DFT results

Pb2SSe, 2D sheet
functional: PET-OMAD-S (machine-learned potential)
in-plane ⟨Y_2D⟩: 37.31 N/m

SnSiO4 (Cmmm, orthorhombic), under biaxial strain of +1.5% in the (001) plane
functional: GGA-PBE
lowest optical phonon frequency at Γ (imaginary shown as negative): 148.7 cm^-1
average high-frequency dielectric constant: 4.231

Cd2BaP2 (P-3m1, trigonal), biaxially strained by +1% in the (11-20) plane, cell otherwise fixed
functional: PET-OMAD-S+D3(BJ) (machine-learned potential)
energy relative to the unstrained structure: 2.046 meV atom⁻¹
average of the two in-plane principal stresses (tension taken as positive): 1.349 GPa

InGaAlP3 (Imm2)
functional: PET-OMAD-S (machine-learned potential)
remark: without LO-TO splitting
top zone-centre optical mode: 422 cm^-1

SiO2 (P6222), at 5 GPa
functional: HSE06@PBE
calculated band gap E_g: 7.5 eV
experiment: SiO2 (amorphous, fused silica) at ambient pressure: band gap = 9.0 eV (298 K)

Cd2SeTe (R3m, rhombohedral), under biaxial strain of +3% in the (0001) plane
functional: SevenNet-l3i5 (machine-learned potential)
cell volume per atom: 34 Å³ per atom

BiS2 (P-3m1)
functional: DFT-LDA
electronic DOS in a window of about ±0.2 eV centered on the Fermi energy: 0.778 states/eV per atom
Fermi velocity averaged over the Fermi surface: 4.854 10⁵ m/s

hexagonal diamond Si (P63/mmc)
functional: PET-MAD-S 1.6 (machine-learned potential)
single-crystal elastic constant C44: 45.97 GPa

TiVSi (R3m), at 12 GPa
functional: rev-vdW-DF2
electronic DOS in a window of about ±0.4 eV centered on the Fermi energy: 0.885 states/eV per atom

Mo2SSe3 (P-3m1, trigonal)
functional: HSE06@PBE
calculated band gap E_g: 0.9 eV

B1 InN
functional: GGA-PBE
E_f: 0.2 eV atom⁻¹
experiment: InN (P63mc): formation enthalpy = -4.8 kcal/mol (298 K)

NiTlMg3O6 (R-3c, rhombohedral)
functional: PBE+U
cell volume per atom: 11 Å³ per atom